compound  case  theory  remark  reactant adsorption energy (negative if bound) [eV]  reaction energy from separated reactants to separated products [eV]  reaction energy from separated reactants to separated products, best site found [eV]  product-complex energy relative to the separated reactants (products adsorbed, not yet desorbed) [eV]  product desorption energy [eV]
low-cristobalite SiO₂(101) with 4.9 single silanol groups per square nanometre  reaction O-VOCl2* + NH3 → O-VOCl(NH2)* + HCl (co-reactant's ligand exchange; following O-H* + VOCl3 → O-VOCl2* + HCl; the grafted V is bonded to one O of the surface), 1.63 nm² cell  rev-vdW-DF2//r²SCAN+rVV10  not checked against measurements  -0.83  0.54  0.37  0.07  0.46